Calculated properties

Within HSE06 on r²SCAN geometries, an O atom (bonded to 1 In, 2 Ga and 1 Zn; 3.80 Å from the defect) at interstitial H (charge +1; as a hydroxyl; nearest metals Zn at 2.2 Å, In at 2.5 Å, In at 2.6 Å, Ga at 2.6 Å and In at 2.7 Å) in InGaZnO4 (amorphous) (remark: such values missed their lab check; a learned potential made the glass) is found to have a ¹⁷O quadrupolar coupling constant C_Q of 3.84 MHz.